{"formula": "Al₄AuSi₂Y", "sg": "R3̄m, no. 166", "xc": "r2SCAN meta-GGA", "mean Y Bader volume [Å³]": 16.4, "mean Au Bader volume [Å³]": 38.6, "mean Al Bader volume [Å³]": 7.8, "mean Si Bader volume [Å³]": 34.4}
{"formula": "CLa₁₄O₇Sb₈", "sg": "P4bm, no. 100", "xc": "r2SCAN+rVV10", "cell volume per atom [Å³ per atom]": 27.4}
{"formula": "As₂NaRb₂Zn", "sg": "Ibam, no. 72", "xc": "r2SCAN+rVV10", "magnetization M [μ_B/atom]": 0.14}
{"formula": "Cu₂O₈Ru₃", "sg": "C2/m, no. 12", "xc": "r2SCAN meta-GGA", "11 component of the elastic stiffness tensor in Voigt notation [GPa]": 172, "12 component of the elastic stiffness tensor in Voigt notation [GPa]": 83.6, "13 component of the elastic stiffness tensor in Voigt notation [GPa]": 131, "22 component of the elastic stiffness tensor in Voigt notation [GPa]": 369, "23 component of the elastic stiffness tensor in Voigt notation [GPa]": 113, "33 component of the elastic stiffness tensor in Voigt notation [GPa]": 292}
{"formula": "HfMn₂Ti", "sg": "P4/mmm, no. 123", "xc": "r2SCAN meta-GGA", "principal component of the electric field gradient at the hafnium site [×10²¹ V/m²]": -11.3, "(Vxx − Vyy)/Vzz at the Hf site": 0.00, "abs(CQ) for Hf [MHz]": 917, "highest-frequency Hf NQR line [MHz]": 197, "principal component of the electric field gradient at the titanium site [×10²¹ V/m²]": 1.32, "(Vxx − Vyy)/Vzz at the Ti site": 0.00}
{"formula": "Mg₂P₇Ru₁₂", "sg": "P6̄, no. 174", "xc": "r2SCAN meta-GGA", "nearest-neighbour Ru–P distance [Å]": 2.19, "nearest-neighbour Mg–Ru distance [Å]": 2.85}
{"formula": "In₂Mg₈Rh", "sg": "Immm, no. 71", "xc": "r2SCAN meta-GGA", "calculated VBM–CBM gap [eV]": 0.00}
{"formula": "HfZrCoIr", "sg": "F-43m", "xc": "r2SCAN meta-GGA", "remark": "metallic, and in good metals electrons carry most of the heat", "ratio of bulk to shear moduli (K/G)": 2.40, "longitudinal sound velocity [km/s]": 4.67, "transverse sound velocity [km/s]": 2.42, "average sound velocity [km/s]": 2.70, "θ_Debye [K]": 313, "κL,min [W/m·K]": 0.80}
{"formula": "Pt₆RhZn", "sg": "P4/mmm, no. 123", "xc": "r2SCAN meta-GGA", "mean Rh Bader volume [Å³]": 13.3, "mean Pt Bader volume [Å³]": 16.0, "mean Zn Bader volume [Å³]": 9.8}
{"formula": "CsRbS", "sg": "P4/nmm", "xc": "r2SCAN+rVV10", "shear elastic modulus [GPa]": 7.0, "Young's modulus E [GPa]": 18.5, "Poisson coefficient": 0.33, "volumetric mass density [g/cm³]": 3.39, "hydrostatic bulk modulus [GPa]": 17.6, "A^U": 0.18}
{"formula": "Ir₂Sc₃Zn", "sg": "P4/mmm, no. 123", "xc": "r2SCAN meta-GGA", "Sc 3d orbital occupancy per atom": 2.0, "Sc 3d-band center vs. EF (occupied states) [eV]": -2.57, "Ir 5d orbital occupancy per atom": 8.1, "Ir 5d-band center vs. EF (occupied states) [eV]": -3.11, "Zn 3d orbital occupancy per atom": 9.9, "Zn 3d-band center vs. EF (occupied states) [eV]": -7.35}
{"formula": "Cl₄In₃Li", "sg": "Pmn2₁, no. 31", "xc": "r2SCAN+rVV10", "nearest-neighbour Li–Cl distance [Å]": 2.33, "nearest-neighbour In–Cl distance [Å]": 2.76}
{"formula": "Ba3LaPu2O9", "sg": "P3m1", "xc": "r2SCAN+U", "cell volume per atom [Å³ per atom]": 17.8}
{"formula": "B₂Co₂Dy", "sg": "I4/mmm, no. 139", "xc": "r2SCAN meta-GGA", "Dy 5d orbital occupancy per atom": 2.1, "Dy 5d-band center vs. EF (occupied states) [eV]": -3.34, "Co 3d orbital occupancy per atom": 7.8, "Co 3d-band center vs. EF (occupied states) [eV]": -2.42, "B 2p orbital occupancy per atom": 2.6, "B 2p-band center vs. EF (occupied states) [eV]": -3.55}
{"formula": "NbNi₅Sn₅Zr₄", "sg": "R3m, no. 160", "xc": "r2SCAN meta-GGA", "nearest-neighbour Nb–Ni distance [Å]": 2.54, "nearest-neighbour Ni–Sn distance [Å]": 2.54, "nearest-neighbour Zr–Ni distance [Å]": 2.63}
{"formula": "K₃O₈PuV₂", "sg": "P3̄m1, no. 164", "xc": "r2SCAN meta-GGA", "nearest-neighbour V–O distance [Å]": 1.65, "nearest-neighbour Pu–O distance [Å]": 2.31, "nearest-neighbour K–O distance [Å]": 2.54}
{"formula": "C₁₆H₁₂N₂O₅", "sg": "P1̄, no. 2", "xc": "r2SCAN+rVV10", "effective mass of holes at 10° to the ac-plane normal [m₀]": 9.3}
{"formula": "Gd2Co7", "sg": "R-3m", "xc": "r2SCAN meta-GGA", "absorption cross section per unit volume of a small sphere in water from 400 to 700 nm [μm²/μm³]": 13, "absorption cross section per unit volume of a small sphere in water from 700 to 1350 nm [μm²/μm³]": 4.3}
{"formula": "In₃IrRh₂", "sg": "Cmmm, no. 65", "xc": "r2SCAN meta-GGA", "maximum ρλ over the transport axes [×10⁻¹⁶ Ω m²]": 19.1}
{"formula": "BaOSZn", "sg": "Pca2₁, no. 29", "xc": "HSE06 hybrid DFT", "calculated minimum vertical gap between the valence and conduction bands [eV]": 3.06, "bandgap calculated with spin–orbit coupling (SOC) [eV]": 3.03, "measured": "BaOSZn (orthorhombic): band gap = 3.9 eV"}
{"formula": "Ga₄Ir₃PtSr₂", "sg": "P4̄m2, no. 115", "xc": "r2SCAN meta-GGA", "interband ε2 at 3 eV": 11, "interband ε2 at 5 eV": 5.0}
{"formula": "FKO₄SSn", "sg": "P1̄, no. 2", "xc": "r2SCAN meta-GGA", "electron DOS effective mass [m₀]": 1.8, "NC (300 K) [cm⁻³]": 6.2e+19, "CB1–CB2 separation [eV]": 0.10, "mh [m₀]": 1.3, "density of states effective mass of holes [m₀]": 1.6, "300 K effective density of valence-band states NV [cm⁻³]": 4.9e+19}
{"formula": "BNa₃P₂", "sg": "P2₁/c, no. 14", "xc": "r2SCAN meta-GGA", "m* of holes at 5° from the c-axis [m₀]": 0.82, "hole effective mass at 5° from the normal to the bc plane [m₀]": 1.5, "hole effective mass along b [m₀]": 3.7}
{"formula": "Mg4AuIn3", "sg": "P4/mmm", "xc": "r2SCAN meta-GGA", "interband ε2 at 0.5 eV": 44, "interband ε2 at 0.75 eV": 26, "interband ε2 at 1 eV": 51, "interband ε2 at 1.25 eV": 39, "interband ε2 at 1.5 eV": 20, "interband ε2 at 2 eV": 15}
{"formula": "Mn₆RhRu", "sg": "P4/mmm, no. 123", "xc": "r2SCAN meta-GGA", "maximum ρλ over the transport axes [×10⁻¹⁶ Ω m²]": 22.1, "transport spin polarization Pt [%]": -6}
{"formula": "C₁₄H₁₂O₂Se", "sg": "C2/c, no. 15", "xc": "r2SCAN+rVV10", "formation enthalpy [eV per atom]": -0.06}
{"formula": "Br₆KYZn", "sg": "P3̄1c, no. 163", "xc": "r2SCAN+rVV10 shifted to the HSE06 gap", "refractive index in the long-wavelength limit": 1.82, "optical permittivity ε_opt": 3.31, "refractive index at a wavelength of 589 nm": 1.86, "Δn(λ → ∞)": 0.032, "589 nm birefringence": 0.038, "Abbe number": 28}
{"formula": "Sc6Ge2AsSe3", "sg": "C2/m", "xc": "r2SCAN meta-GGA", "Fermi-level density of states [per eV per atom]": 0.20}
{"formula": "NaO₆RuSr₃", "sg": "R3̄c, no. 167", "xc": "r2SCAN meta-GGA", "Ru 4d orbital occupancy per atom": 5.6, "barycentre of the filled part of the Ru 4d band referenced to the valence band edge Ev [eV]": -3.94, "O 2p orbital occupancy per atom": 5.1, "barycentre of the filled part of the O 2p band referenced to the valence band edge Ev [eV]": -2.14}
{"formula": "Co₄Si₂Zr", "sg": "P4₂/mnm, no. 136", "xc": "r2SCAN meta-GGA", "intensity reflection coefficient at 450 nm [%]": 52, "intensity reflection coefficient at 550 nm [%]": 62, "intensity reflection coefficient at 633 nm [%]": 60, "intensity reflection coefficient at 650 nm [%]": 60}
{"formula": "Au₁₃Pd₂", "sg": "P1̄, no. 2", "xc": "r2SCAN meta-GGA", "palladium 4d density of states at the Fermi energy per eV per palladium atom": 0.35, "gold 5d density of states at the Fermi energy per eV per gold atom": 0.086}
{"formula": "SnTe₄Tl₂Zn", "sg": "I4̄2m, no. 121", "xc": "r2SCAN+rVV10", "E_hull [meV/atom]": 0.0, "cohesive energy Ec [eV per atom]": 2.86, "volumetric mass density [g/cm³]": 7.26, "E_form (SOC) [eV per atom]": -0.335}